In at the Σ5 (001) twist GB in fcc Cu, 1 solute atom per 0.64 nm²
functional: RPBE
remark: the same calculation in r2SCAN missed its lab check
min E_seg vs. substitutional solute in bulk Cu (E_seg < 0: segregation favored): -0.60 eV